Calculated properties

crystal; space group; functional; formation energy per atom [eV per atom]
Ta3Sn2PbSe6; P-62m; DFT-r2SCAN; -0.70